vdW-DF-cx predicts that cubic GaRbCs2F6 (Fm-3m) has a volume of 19.0 Å³/atom. LDA gives triclinic AlClBr2 (P1) (remark: doubtful: it includes the strain energy of another functional's geometry) a formation energy of -1.60 eV/atom. PET-OMAD-S (machine-learned potential) predicts that orthorhombic CuRuZr4 (Cmmm) (+1% biaxial strain parallel to (100)) has an energy relative to the unstrained cell of 1.991 meV/atom and a mean in-plane stress, positive in tension of 1.659 GPa. DD-PBE0 gives tetragonal SrGeN2 (I-42d) a calculated smallest direct gap of 4.225 eV.